{"compound": "Pt4Pd3Al", "space_group": "I4/mmm", "system": "neutral Al-on-Pd antisite (next to 4 Pd and 8 Pt), 32-atom cell", "method": "DFT-r2SCAN", "mean outward NN displacement Δr around the defect [Å]": -0.032, "largest host-atom relaxation distance [Å]": 0.046}
{"compound": "Ni8PdPtFe2", "space_group": "P4/mmm, tetragonal", "system": "V_Pd (q = 0), 48-atom cell", "method": "DFT-r2SCAN", "mean outward NN displacement Δr around the defect [Å]": -0.056, "largest host-atom relaxation distance [Å]": 0.142}
{"compound": "HgCd2Mg3Te6", "space_group": "Cm, monoclinic", "system": "V_Cd (q = 0) (site 1 of 2), 36-atom cell", "method": "DFT-r2SCAN", "mean outward NN displacement Δr around the defect [Å]": -0.211, "largest host-atom relaxation distance [Å]": 0.299}
{"compound": "Mo3WS4Se4", "space_group": "Pmm2, orthorhombic", "system": "Se_Mo (q = 0) (site 1 of 3), 24-atom cell", "method": "r²SCAN+rVV10", "mean outward NN displacement Δr around the defect [Å]": 0.080, "largest host-atom relaxation distance [Å]": 0.124}
{"compound": "PdIrCa6Sr2", "space_group": "Fm-3m, cubic", "system": "Sr_Ca (q = 0), 40-atom cell", "method": "DFT-r2SCAN", "mean outward NN displacement Δr around the defect [Å]": 0.080, "largest host-atom relaxation distance [Å]": 0.102}
{"compound": "CoZrSi3", "space_group": "Cmmm, orthorhombic", "system": "V_Si (q = 0) (site 3 of 3), 50-atom cell", "method": "DFT-r2SCAN", "mean outward NN displacement Δr around the defect [Å]": -0.183, "largest host-atom relaxation distance [Å]": 0.214}
{"compound": "Y2Sc3In3N8", "space_group": "P-4m2", "system": "neutral Y-on-In antisite (site 1 of 3), 32-atom cell", "method": "DFT-HSE06", "mean outward NN displacement Δr around the defect [Å]": 0.006, "largest host-atom relaxation distance [Å]": 0.033}
{"compound": "Bi2Ba2O2Te3", "space_group": "C2/m, monoclinic", "system": "V_Te (q = 0) (6-fold site), 27-atom cell", "method": "DFT-r2SCAN", "mean outward NN displacement Δr around the defect [Å]": -0.298, "largest host-atom relaxation distance [Å]": 0.375}
{"compound": "Ti2ZrHf5N4", "space_group": "P1, triclinic", "system": "V_Ti (q = 0), 36-atom cell", "method": "DFT-r2SCAN", "mean outward NN displacement Δr around the defect [Å]": 0.039, "largest host-atom relaxation distance [Å]": 0.102}
{"compound": "Mg4Sn3", "space_group": "Immm", "system": "neutral Sn vacancy (next to 9 Mg and 3 Sn), 35-atom cell", "method": "DFT-r2SCAN", "mean outward NN displacement Δr around the defect [Å]": -0.058, "largest host-atom relaxation distance [Å]": 0.213}
{"compound": "Al5PSb4", "space_group": "I-4, tetragonal", "system": "V_P (q = 0), 40-atom cell", "method": "DFT-r2SCAN", "mean outward NN displacement Δr around the defect [Å]": -0.266}
{"compound": "Al2Ga4NP5", "space_group": "P3m1, trigonal", "system": "V_Ga (q = 0) (site 1 of 4), 36-atom cell", "method": "DFT-PBEsol", "mean outward NN displacement Δr around the defect [Å]": -0.311, "largest host-atom relaxation distance [Å]": 0.313}
{"compound": "HfRhSi", "space_group": "Pnma", "system": "neutral Rh vacancy, 24-atom cell", "method": "DFT-r2SCAN", "mean outward NN displacement Δr around the defect [Å]": -0.079, "largest host-atom relaxation distance [Å]": 0.116}
{"compound": "Sn5Ge5Si6", "space_group": "P3m1, trigonal", "system": "V_Ge (q = 0) (site 3 of 5), 48-atom cell", "method": "DFT-r2SCAN", "mean outward NN displacement Δr around the defect [Å]": -0.529, "largest host-atom relaxation distance [Å]": 2.057}
{"compound": "JBW zeolite silica", "system": "V_O (q = 0) (site 4 of 4), 36-atom cell", "method": "DFT-HSE06", "mean outward NN displacement Δr around the defect [Å]": -0.313, "largest host-atom relaxation distance [Å]": 0.367}
{"compound": "NbTeBr3", "space_group": "P2/c, monoclinic", "system": "V_Te (q = 0), 40-atom cell", "method": "r²SCAN+D3(BJ)", "mean outward NN displacement Δr around the defect [Å]": -0.388, "largest host-atom relaxation distance [Å]": 1.305}
{"compound": "Hf6CN5", "space_group": "P2/m, monoclinic", "system": "C_N (q = 0) (site 3 of 3), 24-atom cell", "method": "DFT-r2SCAN", "mean outward NN displacement Δr around the defect [Å]": -0.014, "largest host-atom relaxation distance [Å]": 0.018}
{"compound": "ZnCd2SSe2", "space_group": "P3m1, trigonal", "system": "V_Se (q = 0) (site 2 of 4), 36-atom cell", "method": "DFT-r2SCAN", "mean outward NN displacement Δr around the defect [Å]": -0.539, "largest host-atom relaxation distance [Å]": 0.665}
{"compound": "MoHfSb4", "space_group": "Cm, monoclinic", "system": "Mo_Hf (q = 0), 48-atom cell", "method": "DFT-r2SCAN", "mean outward NN displacement Δr around the defect [Å]": -0.076, "largest host-atom relaxation distance [Å]": 0.109}
{"compound": "SnGaBiTe", "space_group": "R3m, rhombohedral", "system": "Ga_Bi (q = 0), 28-atom cell", "method": "r²SCAN+D3(BJ)", "mean outward NN displacement Δr around the defect [Å]": 0.030, "largest host-atom relaxation distance [Å]": 0.066}
{"compound": "Ir2CaSrSi2", "space_group": "P4mm, tetragonal", "system": "Ca_Sr (q = 0), 24-atom cell", "method": "DFT-r2SCAN", "mean outward NN displacement Δr around the defect [Å]": -0.007, "largest host-atom relaxation distance [Å]": 0.039}
{"compound": "SbP5", "space_group": "Cm, monoclinic", "system": "V_P (q = 0) (site 4 of 5), 60-atom cell", "method": "r²SCAN+D3(BJ)", "mean outward NN displacement Δr around the defect [Å]": -0.273, "largest host-atom relaxation distance [Å]": 0.401}
{"compound": "Cu2Zr2GeSiAs2", "space_group": "P-4m2, tetragonal", "system": "As_Cu (q = 0) (site 2 of 2), 32-atom cell", "method": "DFT-r2SCAN", "mean outward NN displacement Δr around the defect [Å]": 0.101, "largest host-atom relaxation distance [Å]": 0.214}
{"compound": "ZrPd5As", "space_group": "P4/mmm", "system": "neutral As-on-Pd antisite (12-fold site), 28-atom cell", "method": "DFT-r2SCAN", "mean outward NN displacement Δr around the defect [Å]": 0.042, "largest host-atom relaxation distance [Å]": 0.063}